Within DFT (r2SCAN), PtCo (space group P63/mmc, no. 194) is found to have a bulk modulus B of 228 GPa.
Within r2SCAN+rVV10, AlSb (aluminum antimonide) (space group F-43m, no. 216) is found to have a net spin moment of 0.00 Bohr magnetons per atom.